| formula | space group | case | functional | remark | result |
|---|---|---|---|---|---|
| C5H10N2NiO8 | P-1, triclinic | at 4 GPa | rVV10 | doubtful: the cell isn't fully relaxed | maximum spin magnetic moment on a single atom 1.613 μB |
| RbCuCrTe2 | I-4m2 | - | HSE | - | maximum spin magnetic moment on a single atom 3.836 μB |
| MnTiVTe4 | Cm | - | HSE | not the ground state; doubtful | maximum spin magnetic moment on a single atom 4.152 μB |
| CrPtF6 | P-1, triclinic | spins alternating (010) planes | SOGGA | - | maximum spin magnetic moment on a single atom 2.557 μB |
| Na2ZnMnCl6 | R3, rhombohedral | - | DD-r²SCANH | - | maximum spin magnetic moment on a single atom 4.601 μB |
| Fe2P2N3Br3 | P1, triclinic | - | MS0 | - | maximum spin magnetic moment on a single atom 3.389 μB |
| KGdTe2 | R-3m | - | HSE | - | maximum spin magnetic moment on a single atom 6.884 μB |
| ReTe2 | P-6m2, hexagonal | on the lattice of WTe2 | DFT-LDA | doubtful | maximum spin magnetic moment on a single atom 0.321 μB |
| LiNiC2O6 | R-3 | - | HSE | - | maximum spin magnetic moment on a single atom 1.469 μB |
| CaCrF5 | Immm, orthorhombic | - | SCAN+rVV10 | - | maximum spin magnetic moment on a single atom 2.817 μB |
| beta-O | R-3m, rhombohedral | +1% biaxial strain in the (0001) plane | TM | - | maximum spin magnetic moment on a single atom 0.801 μB |
| CuS2O7 | P-1, triclinic | - | PBEsol+SOC | - | maximum spin magnetic moment on a single atom 0.664 μB; largest absolute orbital contribution to an atom's magnetic moment 0.085 μB |
| Cs2FeF6 | P-3m1, trigonal | spins alternating (0001) planes | DFT-LDA | - | maximum spin magnetic moment on a single atom 1.804 μB |
| VAu3 | Pm-3m, cubic | - | r²SCAN | doubtful | maximum spin magnetic moment on a single atom 2.872 μB |
| NaFeS2 | I-42d, tetragonal | on the lattice of AgFeS2 | r²SCAN | - | maximum spin magnetic moment on a single atom 3.362 μB |
| CaMn2O5 | Pmmn | +3% uniaxial strain along [001] | r²SCAN | - | maximum spin magnetic moment on a single atom 2.679 μB; elastic strain energy 1.434 meV atom⁻¹; axial stress under uniaxial loading (tensile positive) 1.617 GPa |
| MnPd5Bi | P4/mmm, tetragonal | spins parallel | GAM | - | maximum spin magnetic moment on a single atom 4.266 μB |
| MnSe | R-3m, rhombohedral | - | GGA-PBEsol | - | maximum spin magnetic moment on a single atom 4.081 μB |
| Ba4NiSbO8 | Cmmm, orthorhombic | - | TASK | - | maximum spin magnetic moment on a single atom 1.013 μB |
| NpB6 | P4/mmm, tetragonal | - | r²SCAN | - | maximum spin magnetic moment on a single atom 3.917 μB |
| NaCrO2 | C2/m, monoclinic | on the lattice of InCrO2 | r²SCAN | - | maximum spin magnetic moment on a single atom 2.806 μB |
| Tl2FeSe2 | Ibam, orthorhombic | - | DFT-LDA | not the ground state | maximum spin magnetic moment on a single atom 2.927 μB |
| RbMnBiCl6 | P312, trigonal | - | r²SCAN | - | maximum spin magnetic moment on a single atom 4.533 μB |
| InCoI3 | C2/m, monoclinic | on the lattice of InMnI3 | rev-vdW-DF2 | - | maximum spin magnetic moment on a single atom 2.236 μB |